{"formula": "(0001) face of alpha-quartz SiO₂ bearing 9.7 geminal silanols per square nanometer", "case": "etch step (*O)SiF3 + FNO(g) → *ONO + SiF4(g) (FNO breaking the last Si-O back bond; once the site has reacted with 1 HF), simulation cell of 1.44 nm²", "xc": "HSE06-D3(BJ)//r2SCAN+rVV10", "remark": "r2SCAN+rVV10 missed its lab check on barriers; a lower path may exist", "activation energy from the adsorbed state [eV]": 1.16, "energy of the transition state with respect to the infinitely separated reactants [eV]": 0.96, "activation energy of the reverse reaction starting from the adsorbed products [eV]": 1.11, "overall E_a (max. rise from any state to a later one, incl. desorption) [eV]": 1.16}